r²SCAN predicts that TaFeIrPt (Pmmm) has a shear modulus of 142 GPa, a Young's modulus of 360 GPa, a Poisson ratio of 0.27, a density of 17.8 g/cm³, a hydrostatic bulk modulus of 261 GPa and a universal anisotropy index of 0.55.
r²SCAN predicts that SnAl₃Zn₄Ba₂ (No. 115) has a shear modulus of 30.9 GPa, a Young's modulus of 77.3 GPa, a Poisson ratio of 0.25, a density of 5.26 g/cm³, a hydrostatic bulk modulus of 51.4 GPa and a universal anisotropy index of 0.19.
r²SCAN gives FeNi3 (R-3m) a shear modulus of 90.6 GPa, a Young's modulus of 237 GPa, a Poisson ratio of 0.31, a density of 8.88 g/cm³, a hydrostatic bulk modulus of 206 GPa and a universal anisotropy index of 1.4.
r²SCAN predicts that Hf3Ti2In4 (C2/m) has a shear modulus of 45.0 GPa, a Young's modulus of 118 GPa, a Poisson ratio of 0.31, a density of 9.74 g/cm³, a hydrostatic bulk modulus of 103 GPa and a universal anisotropy index of 3.1.
r²SCAN predicts that AuCu₆Si (No. 187) has a shear modulus of 49.0 GPa, a Young's modulus of 133 GPa, a Poisson ratio of 0.36, a density of 10.2 g/cm³, a hydrostatic bulk modulus of 162 GPa and a universal anisotropy index of 0.24.
r²SCAN gives ZnMg₂BaSi (No. 107) a shear modulus of 34.0 GPa, a Young's modulus of 81.5 GPa, a Poisson ratio of 0.20, a density of 3.73 g/cm³, a hydrostatic bulk modulus of 45.0 GPa and a universal anisotropy index of 0.17.
r²SCAN predicts that In₄ScSr₃ (No. 123) has a shear modulus of 21.6 GPa, a Young's modulus of 54.3 GPa, a Poisson ratio of 0.26, a density of 5.28 g/cm³, a hydrostatic bulk modulus of 37.8 GPa and a universal anisotropy index of 2.3.
r²SCAN gives Cu₃Ba₂O₄Cl₂ (No. 139) a shear modulus of 26.4 GPa, a Young's modulus of 68.7 GPa, a Poisson ratio of 0.30, a density of 4.66 g/cm³, a hydrostatic bulk modulus of 38.7 GPa and a universal anisotropy index of 3.0.